Calculated properties

MgTiZn2 (space group P4/mmm); r2SCAN meta-GGA; stiffness matrix element C11 143 GPa; stiffness matrix element C12 40.5 GPa; stiffness matrix element C13 69.3 GPa; stiffness matrix element C33 105 GPa; stiffness matrix element C44 88.8 GPa; stiffness matrix element C66 48.6 GPa